rutile niobium(IV) oxide was studied in vdW-DF2, where its DOS near E$_F$ (about ±0.2 eV) equals 0.617 states/eV per atom and its total-energy difference E − E_C2/m equals -10.41 meV per atom.
Within PET-OMat-S+D3(BJ) (machine-learned potential), HfTi3O8 [C2/m] is found to have a cell volume per atom of 11.0 Å3/atom.
In the lab, Te (P3121) shows a shear modulus of 16.67 GPa (A8, approximate), a Young's modulus of 41.2 GPa (A8), a C11 of 34.4 GPa (single crystal), a C12 of 8.6 GPa (trigonal, single crystal, constant electric field) and a C13 of 25 GPa (single crystal, 295 K, sound velocity). trigonal tellurium [P3$_1$21] was studied in GGA-PBE, where its modulus of rigidity (Hill average) equals 15.36 GPa, its Young's modulus (Voigt–Reuss–Hill average) equals 37.27 GPa, its single-crystal elastic constant C11 equals 30.21 GPa, its single-crystal elastic constant C12 equals 7.04 GPa and its single-crystal elastic constant C13 equals 20.69 GPa.
hcp Li [P63/mmc] was studied in GGA-PBE (remark: doubtful), where its lowest optical phonon frequency at Γ (imaginary shown as negative) equals 125.9 cm^-1.